Simulation summary

Si, Ta_Si defect, charge -1, spin 1, about Td symmetry, nucleus: Si with 4 Si at 2.34 to 2.36 Å, 3.89 Å from the atom with the most spin, mean of 12 alike
functional: r2SCAN on HSE06 geometries
remark: the isotropic part lacks core polarization
Fermi-contact hyperfine coupling a for silicon-29: -28.3 MHz
anisotropic ²⁹Si hyperfine constant b (A∥ = a + 2b): -0.74 MHz